DFT results

(010) Sc$_{2}$InN$_{3}$ surface (Pmmn, orthorhombic), 9.1 Å thin film; LDA; ionization energy 4.3 eV
SrScIn (P4/nmm); PET-OMAD-S (machine-learned potential); volume 31 Å³ per atom
LaCo2SiN (Cmcm); HSE06 (remark: doubtful); formation energy -0.7 eV per atom
V6AlSn (Pm-3), neutral Al vacancy, 32-atom cell; PBEsol; density of states within about 0.4 eV of the Fermi level 1.343 states/eV per atom
(110) YbPb surface (P4/mmm, tetragonal), 12.5 Å thin film; HSE06 (remark: doubtful); density of states within about 0.2 eV of the Fermi level 0.413 states/eV per atom
La$_{6}$ZnIn (I4/mmm, tetragonal); PBEsol; formation energy -0.2 eV per atom
(110) Y$_{2}$NiF$_{8}$ surface (C2/m, monoclinic), 16.5 Å thin film; PBEsol; magnetic moment 0.2 μB per atom
CdS (P42/mnm), (101) surface, 10.7 Å film; r²SCAN; electron affinity 4.2 eV; vs experimental value: CdS (P63mc): electron affinity 4.5 eV (n-type)